First-principles data

At the LAK on r²SCAN geometries level, an O atom (bonded to 3 In and 1 Ga; 3.47 Å from the defect) at an O vacancy holding one H (charge -1; as H on metal; the missing O was bonded to 4 In; nearest metals In at 1.7 Å, In at 2.3 Å, In at 2.4 Å, In at 2.7 Å and In at 3.2 Å) in indium gallium oxide (amorphous, 3 In per 1 Ga) (remark: such values missed their lab check; a learned potential made the glass; it may ionize in a larger cell; metals trap two of the electrons, and in HSE06 such forms are almost never as stable as charge +1) shows a ¹⁷O quadrupolar coupling constant C_Q of -1.87 MHz.
According to HSE06 on r²SCAN geometries, an O atom (bonded to 2 Ga and 2 Zn; 3.65 Å from the defect) at an O vacancy with one H 3.0 Å away (charge -1; as H on metal; the missing O was bonded to 1 In and 2 Zn; the metals nearest to the vacant site are In at 1.5 Å, Zn at 1.7 Å, Zn at 2.6 Å, Ga at 3.1 Å and Zn at 3.1 Å) in amorphous 1:1:4 indium-gallium-zinc oxide (remark: such values missed their lab check; a learned potential made the glass; metals trap two of the electrons, and in HSE06 such forms are almost never as stable as charge +1) has a ¹⁷O quadrupolar coupling constant C_Q of -3.68 MHz.